DFT results

compound; space group; case; method; result
TaNbMoMn; F-43m, #216; -; HSE; calculated E_gap 0.00 eV
RuRh2Co; P4/mmm; neutral Rh-on-Ru antisite, 32-atom cell, from the pure elements; SevenNet-0 (machine-learned potential); energy of formation -0.08 eV